Calculated properties

MACE-MPA-0 (machine-learned potential) run on Ag2CdO4 (space group I41/a, No. 88) finished: formation energy = -0.45 eV/atom
SCAN+rVV10 run on ZrRhPdAl (space group I-4m2) (remark: doubtful: it includes the strain energy of another functional's geometry) finished: formation energy = -0.99 eV/atom
PET-OMat-S+D3(BJ) (machine-learned potential) run on BiSbSe3 (space group Pmn21, No. 31), sheet, 1 layer finished: formation energy = -0.19 eV/atom
vdW-DF3-opt2 run on Y2PtGa2 (space group C2/m, No. 12) (remark: doubtful: it includes the strain energy of another functional's geometry) finished: formation energy = -0.94 eV/atom
HSE run on ordered Cd0.75Hg0.25Se (space group Pmn21, No. 31) finished: formation energy = -0.65 eV/atom
GGA-PBEsol run on ordered Mg0.8Zn0.2S0.2Te0.4Se0.4 (space group P1, No. 1) finished: formation energy = -0.96 eV/atom
r2SCAN+SOC run on BaAs2P (space group C2/m, No. 12) (remark: doubtful: it includes the strain energy of another functional's geometry) finished: formation energy = -0.80 eV/atom
r²SCAN run on SrCuSF (space group P4/nmm, No. 129) finished: formation energy = -2.32 eV/atom
r²SCAN run on Cs3KRb2S6 (space group Imm2, No. 44) finished: formation energy = -1.11 eV/atom
MACE-MPA-0 (machine-learned potential) run on perovskite LuGaO3 finished: formation energy = -2.91 eV/atom
SevenNet-0 (machine-learned potential) run on ordered Sn0.5Si0.1Ge0.4 (space group Cm, No. 8) finished: formation energy = 0.06 eV/atom
r²SCAN run on ScPt2Zn (space group P63/mmc, No. 194) finished: formation energy = -1.01 eV/atom
DFT-LDA run on In3Ga2Te3Se2 (space group I4/mmm) (remark: doubtful: it includes the strain energy of another functional's geometry) finished: formation energy = -0.33 eV/atom
rMS-RPBEl run on ScAg3As2O8 (space group C2/m, No. 12) finished: formation energy = -1.17 eV/atom
DFT-LDA run on Ru2AuAl3 (space group P4/mmm) (remark: doubtful: it includes the strain energy of another functional's geometry) finished: formation energy = -0.63 eV/atom
OFR2 run on Cs2PbCl6 (space group P-3m1, No. 164) (remark: doubtful: it includes the strain energy of another functional's geometry) finished: formation energy = -1.48 eV/atom
MACE-MPA-0+D3(BJ) (machine-learned potential) run on Ti4Fe3RuAl8 (space group P-43m) finished: formation energy = -0.39 eV/atom
HSE06+D3(BJ) run on Zr2TaSe5Te (space group Cm, No. 8), sheet, 1 layer (remark: doubtful: it includes the strain energy of another functional's geometry) finished: formation energy = -1.02 eV/atom
r²SCAN run on Sr2Ca3IrPd (space group P-1, No. 2) finished: formation energy = -0.35 eV/atom
PET-OMat-S (machine-learned potential) run on Co3Sn4 (space group R-3m) finished: formation energy = -0.02 eV/atom
MS1 run on CsLuTe2 (space group P63/mmc) (remark: doubtful: it includes the strain energy of another functional's geometry) finished: formation energy = -1.39 eV/atom
r2SCAN+D3(BJ)-ATM+SOC run on LiNbOsSn (space group F-43m, No. 216) (remark: doubtful: it includes the strain energy of another functional's geometry) finished: formation energy = -0.39 eV/atom
PET-OMat-S (machine-learned potential) run on NbV3As4Te4 (space group C2, No. 5) finished: formation energy = -0.36 eV/atom
HSE run on Co3Pd (space group I4/mmm, No. 139) (remark: doubtful: it relaxed to a cell whose proportions differ from the given one's by over 8%) finished: formation energy = -0.20 eV/atom